First-principles data

Al2NP (P-6m2); rVV10; formation energy per atom: -0.06 eV per atom